DFT results

a-HfO2 (6.7 OH/nm²), reaction O-H* + Hf(NMe2)4 → O-Hf(NMe2)3* + HNMe2 (Hf(NMe2)4 = tetrakis(dimethylamido)hafnium) at a full inhibitor layer of p-toluidine (bound by toluidine + OH* → C7H8N* + H2O; 4.2 per nm²), surface cell area 1.19 nm²
functional: HSE06-D3(BJ)//r2SCAN+rVV10
remark: not checked against measurements; from a constrained structure, not a true saddle; one patch of a glass that a learned potential made
ETS − E(separated reactants): 5.46 eV
activation energy Ea referenced to the adsorbed state: 6.17 eV
ΔETS = ETS(with inhibitor) − ETS(without inhibitor), best site on each surface: 7.51 eV

β-Si3N4(0001) with 6.0 OH and 6.0 NH per nm², carrying the product of Mo(cht)(CO)3 → Mo(cht)(CO)2* + CO, H2 adsorbed, surface cell area 1.50 nm²
functional: transition-state theory on HSE06-D3(BJ)//r2SCAN+rVV10
remark: not checked against measurements; the precursor's own reaction is doubtful; the slab has a lower form
log10 of the molecular desorption rate constant in s⁻¹ at 150 °C: 12.7
log10 of the molecular desorption rate constant in s⁻¹ at 250 °C: 12.7
log10 of the molecular desorption rate constant in s⁻¹ at 350 °C: 12.7
log10 of the molecular desorption rate constant in s⁻¹ at 450 °C: 12.6

bare Mo(110), full inhibitor layer of pinacolborane (bound by HBpin → BC6H12O2* + ½ H2), 1.54 nm² cell, 2.6 molecules per nm²
functional: r2SCAN+rVV10
D_max of the openings in the layer: 1.2 angstrom

amorphous RuO2 film on Ru(0001) bearing 3.8 OH/nm² (model of the native oxide on Ru), reaction Ru(acac)3 → C15H20O6Ru* + H* (by C-H scission; Ru(acac)3 = tris(acetylacetonato)ruthenium), surface cell area 1.57 nm²
functional: r2SCAN+rVV10
remark: one patch of a glass that a learned potential made
net Bader charge of the reacting Ru atom at the TS: 1.33 e
net Bader charge of the reacting O atom at the TS: -1.11 e
net Bader charge of the reacting C atom at the TS: -0.17 e
net Bader charge of the reacting H atom at the TS: 0.49 e

a-SiO2 (4.1 OH/nm²), reaction O-H* + MoCl5 → O-MoCl4* + HCl at a full inhibitor layer of (dimethylamino)dimethyl(3,3,3-trifluoropropyl)silane (bound by SiMe2(C2H4CF3)(NMe2) + H* → SiC5H10F3* + C2H7N; 2.1 per nm²), 1.45 nm² periodic slab, gas held at 10 Pa
functional: transition-state theory on rev-vdW-DF2//r2SCAN+rVV10
remark: not checked against measurements; an unconfirmed saddle; one patch of a glass that a learned potential made; the slab has a lower form; with estimated vibrations
activation energy for reaction out of the adsorbed state from the Arrhenius equation at 400 °C: 1.12 eV
log10 of the first-order rate constant for reaction of the adsorbed species, in s⁻¹, at 400 °C: 3.8
log10 of the rate constant of the reverse reaction in s⁻¹ at 400 °C: 11.2
log10 of the reaction probability per surface collision at 400 °C: -10.1

clean ruthenium (0001) surface, tris(acetylacetonato)ruthenium adsorbed on a full inhibitor layer of bis(dimethylamino)dimethylsilane (bound by SiMe2(NMe2)2 → SiC6H17N2* + ½ H2; 1.9 per nm²), surface cell area 1.57 nm²
functional: r2SCAN+rVV10
shortest distance from the molecule's H to the surface's Ru: 2.77 angstrom
precursor Ru height relative to the top of the undisturbed layer (highest heavy atom): 1.7 angstrom
Bader charge of the adsorbate: -0.31 e

amorphous WO3 with 4.1 OH per nm² (a model of tungsten's native oxide), carrying the product of O-H* + MoOF4 → O-MoOF3* + HF, reaction MoOF3* + H2 → MoHOF2* + HF, 1.46 nm² cell
functional: optB88-vdW//r2SCAN+rVV10
remark: not checked against measurements; one patch of a glass that a learned potential made; the precursor's own reaction is doubtful
activation energy Ea referenced to the adsorbed state: 1.50 eV
ETS − E(separated reactants): 1.31 eV
energy of the adsorbed products relative to the separated reactants: 1.14 eV
reaction energy including product desorption, relative to the separated reactants: 1.63 eV
reaction energy from the separated reactants to the separated products, with the surface annealed: 1.32 eV
desorption energy of the gaseous by-product: 0.49 eV

bare Cu(111), (cyclopentadienyl)tris(dimethylamido)hafnium adsorbed on a full inhibitor layer of (dimethylamino)dimethyl(octyl)silane (bound by SiMe2(nOct)(NMe2) → SiC12H28N* + ½ H2; 1.3 per nm²), less one molecule per cell,, 1.48 nm² cell
functional: transition-state theory on rev-vdW-DF2//r2SCAN+rVV10
remark: not checked against measurements; with estimated vibrations
Arrhenius parameter Ea of molecular desorption at 250 °C: 1.06 eV
log10 of the molecular desorption rate constant in s⁻¹ at 150 °C: 6.4
log10 of the molecular desorption rate constant in s⁻¹ at 250 °C: 8.9
log10 of the molecular desorption rate constant in s⁻¹ at 350 °C: 10.5

a-Ta2O5 (4.7 OH/nm²), MoCl5 adsorbed on a full inhibitor layer of butanethiol (bound by BuSH + OH* → C4H9S* + H2O; 3.1 per nm²), less one molecule per cell,, surface cell area 1.27 nm²
functional: r2SCAN+rVV10
remark: one patch of a glass that a learned potential made; the slab has a lower form
shortest molybdenum–sulfur distance, from the molecule to an inhibitor: 2.46 angstrom
shortest distance from the molecule's Cl to the surface's Ta: 2.47 angstrom
precursor Mo height relative to the top of the undisturbed layer (highest heavy atom): -1.6 angstrom
Bader charge of the adsorbate: -0.45 e

amorphous TiO2 with 4.1 OH per nm², carrying the product of O-H* + Ru(chd)(CO)3 → O-Ru(CO)3(chd·H)*, reaction Ru(CO)3(chd·H)* + H2 → RuH(CO)3(chd·H)* + H* (with that H on an atom that held the fragment), surface cell area 1.46 nm²
functional: rev-vdW-DF2//r2SCAN+rVV10
remark: not checked against measurements; one patch of a glass that a learned potential made
energy of the adsorbed products relative to the separated reactants: 0.23 eV

native oxide of molybdenum, modeled as amorphous MoO3 with 4.1 OH per nm², reaction Hf(NMe2)4 → Hf(NMe2)3* + NMe2* (Hf(NMe2)4 = tetrakis(dimethylamido)hafnium) at a full inhibitor layer of 3-hexyne (bound by hexyne + H* → C6H11*; 2.7 per nm²), less one molecule per cell,, 1.46 nm² periodic slab, gas held at 10 Pa
functional: transition-state theory on r2SCAN+rVV10
remark: not checked against measurements; a surface atom is drawn up, over an unknown barrier; from a constrained structure, not a true saddle; one patch of a glass that a learned potential made; the product can fall back, so it assumes a further step that takes 1 s; with estimated vibrations
log10 of the net rate per site in s⁻¹ at 150 °C, for this reaction in the absence of competing ones: 3.4
log10 of the net rate per site in s⁻¹ at 250 °C, for this reaction in the absence of competing ones: -0.3
log10 of the net rate per site in s⁻¹ at 350 °C, for this reaction in the absence of competing ones: -2.8

amorphous Al2O3 with 7.2 OH per nm², reaction [C6H5N]H* + ZnEt2 → [C6H5N]ZnEt* + C2H6 (ZnEt2 = diethylzinc) at a full inhibitor layer of aniline (bound by aniline + OH* → C6H6N* + H2O; 4.5 per nm²), less one molecule per cell,, 1.11 nm² cell
functional: ωB97M-V//r2SCAN+rVV10
remark: not checked against measurements; an unconfirmed saddle; one patch of a glass that a learned potential made; the slab has a lower form
ETS − E(separated reactants): 0.83 eV